DFT results

| Compound | Symmetry | Method | Result |
|---|---|---|---|
| NbVMo4 intermetallic | No. 123 | DFT (r2SCAN) | 4d-projected local density of states at the Fermi level per eV per niobium atom 0.38; 3d-projected local density of states at the Fermi level per eV per vanadium atom 0.56; 4d-projected local density of states at the Fermi level per eV per molybdenum atom 0.33 |
| Rb3AgU2Se6 (rubidium silver uranium selenide) | No. 12 | r2SCAN+rVV10 | 4d-projected local density of states at the Fermi level per eV per silver atom 0.004; 6d-projected local density of states at the Fermi level per eV per uranium atom 0.059; 5f-projected local density of states at the Fermi level per eV per uranium atom 0.85; 4p-projected local density of states at the Fermi level per eV per selenium atom 0.041 |
| Sc2Ni15Cu2 intermetallic | No. 166 | DFT (r2SCAN) | 3d-projected local density of states at the Fermi level per eV per scandium atom 0.30; 3d-projected local density of states at the Fermi level per eV per nickel atom 1.10; 3d-projected local density of states at the Fermi level per eV per copper atom 0.18 |
| MgWNi14 intermetallic | No. 123 | DFT (r2SCAN) | 5d-projected local density of states at the Fermi level per eV per tungsten atom 0.61; 3d-projected local density of states at the Fermi level per eV per nickel atom 0.95 |
| VRu intermetallic | No. 10 | DFT (r2SCAN) | 3d-projected local density of states at the Fermi level per eV per vanadium atom 0.57; 4d-projected local density of states at the Fermi level per eV per ruthenium atom 0.26 |
| NpCu4Al8 intermetallic | No. 139 | DFT (r2SCAN) | 6d-projected local density of states at the Fermi level per eV per neptunium atom 0.43; 5f-projected local density of states at the Fermi level per eV per neptunium atom 0.43; 3d-projected local density of states at the Fermi level per eV per copper atom 0.059; 3p-projected local density of states at the Fermi level per eV per aluminum atom 0.14 |
| YAgGa2Al intermetallic | No. 119 | DFT (r2SCAN) | 4d-projected local density of states at the Fermi level per eV per yttrium atom 0.42; 4d-projected local density of states at the Fermi level per eV per silver atom 0.042; 4s-projected local density of states at the Fermi level per eV per gallium atom 0.011; 4p-projected local density of states at the Fermi level per eV per gallium atom 0.15; 3p-projected local density of states at the Fermi level per eV per aluminum atom 0.11 |
| La2Ni4AgSn3 intermetallic | No. 115 | DFT (r2SCAN) | 5d-projected local density of states at the Fermi level per eV per lanthanum atom 0.79; 4f-projected local density of states at the Fermi level per eV per lanthanum atom 0.089; 3d-projected local density of states at the Fermi level per eV per nickel atom 0.72; 4d-projected local density of states at the Fermi level per eV per silver atom 0.088; 5s-projected local density of states at the Fermi level per eV per tin atom 0.043; 5p-projected local density of states at the Fermi level per eV per tin atom 0.54 |
| LaTaNbRu2 intermetallic | No. 119 | DFT (r2SCAN) | 5d-projected local density of states at the Fermi level per eV per lanthanum atom 0.68; 4f-projected local density of states at the Fermi level per eV per lanthanum atom 0.066; 5d-projected local density of states at the Fermi level per eV per tantalum atom 0.79; 4d-projected local density of states at the Fermi level per eV per niobium atom 0.85; 4d-projected local density of states at the Fermi level per eV per ruthenium atom 0.39 |
| CaLa2Mg3 intermetallic | No. 123 | DFT (r2SCAN) | 3d-projected local density of states at the Fermi level per eV per calcium atom 0.62; 5d-projected local density of states at the Fermi level per eV per lanthanum atom 1.13; 4f-projected local density of states at the Fermi level per eV per lanthanum atom 0.11 |
| GdYO2 (gadolinium yttrium oxide) | No. 166 | DFT (r2SCAN) | 5d-projected local density of states at the Fermi level per eV per gadolinium atom 0.65; 4f-projected local density of states at the Fermi level per eV per gadolinium atom 0.043; 4d-projected local density of states at the Fermi level per eV per yttrium atom 0.065; 2p-projected local density of states at the Fermi level per eV per oxygen atom 0.011 |
| CeCo2As2 | I4/mmm | DFT (r2SCAN) | 5d-projected local density of states at the Fermi level per eV per cerium atom 0.23; 4f-projected local density of states at the Fermi level per eV per cerium atom 1.57; 3d-projected local density of states at the Fermi level per eV per cobalt atom 0.41; 4s-projected local density of states at the Fermi level per eV per arsenic atom 0.019; 4p-projected local density of states at the Fermi level per eV per arsenic atom 0.19 |